DFT results

Crystal & Space group & Case & Method & Remark & Substitution energy E_sub [eV] \\
\hline
W2MoVS8 & Pmm2 & Sb substituting for W (site 1 of 2), 1 in 4 & PBE+D3(BJ) & - & 5.34 \\
Hf₂CSn MAX phase & No. 194 & substitutional Al impurity at the Sn site, 1/8 substitution & PBEsol & - & 0.22 \\
cubic BaSrNb₂O₆ & No. 225 & substitutional Y impurity at the Sr site, 1/4 substitution & PBE & doubtful & 1.51 \\
tetragonal W₂B & No. 140 & substitutional Mo impurity at the W site, biaxial ε_∥ = -2% on (001), doping level 1/16 & rSCAN & doubtful: it includes the strain energy of another functional's geometry & -0.12 \\
Ag6SnSb & Pmm2 & In substituting for Sn, 1 in 4 & MACE-MPA-0 (machine-learned potential) & - & -0.09 \\
tetragonal AlSc₂InN₄ & No. 139 & substitutional S impurity at the N site (next to 1 Al, 1 In and 4 Sc), 1/16 substitution & LDA & doubtful: it includes the strain energy of another functional's geometry & 1.97 \\
orthorhombic RuCoNi₂Si₈ & No. 65 & substitutional Cu impurity at the Ni site, 1/4 substitution & PET-OMat-S (machine-learned potential) & - & 1.34 \\
ZrGaH3 & C2/c & F substituting for H (next to 2 Ga, 2 H and 1 Zr), 1 in 18 & PBEsol & - & -2.76 \\
In4Ga3P6As & Cm & Se substituting for P (site 5 of 6), 1 in 12 & PBE+D3(BJ) & doubtful: it includes the strain energy of another functional's geometry & 0.24 \\
B2 AlNi & No. 221 & substitutional Ge impurity at the Al site, 1/16 substitution & PBEsol & - & 0.86 \\
monoclinic In₆Ga₂PAs₇ & No. 6 & substitutional Si impurity at the Ga site (next to 3 As and 1 P), 1/4 substitution & MACE-MPA-0 (machine-learned potential) & - & 1.02 \\
trigonal Cu₂InGaO₄ & No. 164 & substitutional Sn impurity at the Ga site, 1/4 substitution & PET-OMAD-S+D3(BJ) (machine-learned potential) & - & 1.14 \\
tetragonal HfTaC₂ & No. 123 & substitutional O impurity at the C site (next to 2 Hf and 4 Ta), 1/16 substitution & SevenNet-0 (machine-learned potential) & - & -2.88 \\
zinc-blende AlN & - & substitutional P impurity at the N site, 1/27 substitution & r2SCAN & - & 4.64 \\
orthorhombic Ga₃Al₃P₄Sb₂ & No. 25 & substitutional Te impurity at the Sb site (next to 4 Ga), 1/4 substitution & r2SCAN & doubtful: it includes the strain energy of another functional's geometry & 0.62 \\
hexagonal WSeTe & No. 187 & substitutional In impurity at the W site (next to 6 Se), 1/8 substitution & SevenNet-0 (machine-learned potential) & doubtful: it includes the strain energy of another functional's geometry & 1.60 \\
trigonal Cd₂HgS₂Te & No. 156 & substitutional Cl impurity at the S site (next to 3 Cd and 1 Hg), 1/8 substitution & LAK & doubtful: it includes the strain energy of another functional's geometry & 0.02 \\
tetragonal In₄AlP₅ & No. 82 & substitutional Ge impurity at the P site (next to 4 In), 1/15 substitution & PBEsol & - & 1.61 \\
wurtzite GaN & P63mc & Si substituting for N, 1 in 18 & PBEsol & doubtful: it includes the strain energy of another functional's geometry & 5.82 \\
rhombohedral Cd₆SSe₅ & No. 146 & substitutional Mg impurity at the Cd site (site 3 of 4), 1/12 substitution & SevenNet-0 (machine-learned potential) & - & -1.24 \\
hexagonal Mo₃TlSe₃ & No. 176 & substitutional In impurity at the Tl site, 1/4 substitution & r2SCAN & doubtful: it includes the strain energy of another functional's geometry & 0.48 \\
cubic NiSi₂ & No. 225 & substitutional In impurity at the Si site, 1/16 substitution & LDA & doubtful: it includes the strain energy of another functional's geometry & 1.00 \\
monoclinic SiO₂ & No. 15 & substitutional Ge impurity at the Si site, 1/12 substitution & PET-OMAD-S+D3(BJ) (machine-learned potential) & - & 3.71 \\
M-YNbO₄ & - & substitutional Ti impurity at the Nb site, 1/4 substitution & PBEsol & - & 1.79 \\